First-principles data

| Formula | System | Functional | Remark | Result |
|---|---|---|---|---|
| gaseous SnFBr3 | name: tribromofluorotin | ωB97X-D3(BJ) | - | ZPE 0.127 eV; lowest harmonic frequency 67 1/cm; largest harmonic wavenumber 651 1/cm |
| gaseous B(allyl)Me2⁻ | doublet, anion of: (allyl)dimethylborane | ωB97X-D3(BJ) | the ion is at best metastable | ZPE 3.930 eV |
| gaseous TiCl(NH3) | name: amminechlorotitanium | ωB97X-D3(BJ) | a ground state's spin is unsure | ZPE 1.043 eV; lowest harmonic frequency 58 1/cm; largest harmonic wavenumber 3578 1/cm |
| gaseous Sn(nBu)Cl2⁺ | singlet, cation of: butyldichlorotin | ωB97X-D3(BJ) | - | ZPE 3.423 eV |
| gaseous HfF2(NMe2)2⁺ | doublet, cation of: bis(dimethylamido)difluorohafnium | ωB97X-D3(BJ) | - | ZPE 4.535 eV |
| gaseous HfCl3(NH2) | name: amidotrichlorohafnium | ωB97X-D3(BJ) | - | ZPE 0.762 eV; lowest harmonic frequency 47 1/cm; largest harmonic wavenumber 3659 1/cm |
| gaseous Ni(CO) | name: carbonylnickel | ωB97X-D3(BJ) | - | ZPE 0.212 eV |
| gaseous AsH2I | name: iodoarsine | ωB97X-D3(BJ) | - | ZPE 0.448 eV |
| gaseous OsO3F⁻ | singlet, anion of: fluorotrioxoosmium | ωB97X-D3(BJ) | - | ZPE 0.301 eV; lowest harmonic frequency 198 1/cm; largest harmonic wavenumber 1016 1/cm |
| gaseous NbOF2⁺ | singlet, cation of: difluorooxoniobium | ωB97X-D3(BJ) | - | ZPE 0.212 eV |
| gaseous Mo(Me-amd)⁺ | quintet, cation of: (N,N'-dimethylacetamidinato)molybdenum | ωB97X-D3(BJ) | - | ZPE 3.592 eV |
| gaseous LiCl | name: lithium chloride | ωB97X-D3(BJ) | - | ZPE 0.041 eV; harmonic frequency 659 1/cm |
| gaseous Sb(SiH3)3⁻ | doublet, anion of: tris(silyl)antimony | ωB97X-D3(BJ) | - | ZPE 1.965 eV |
| gaseous Si(O)H2 | name: dihydridooxosilicon | ωB97X-D3(BJ) | - | ZPE 0.510 eV |
| gaseous GeF2(NH2)2 | name: diaminodifluorogermane | ωB97X-D3(BJ) | - | ZPE 1.557 eV |
| gaseous Ge(vinyl) | name: vinylgermanium | ωB97X-D3(BJ) | - | ZPE 1.120 eV; lowest harmonic frequency 188 1/cm; largest harmonic wavenumber 3199 1/cm |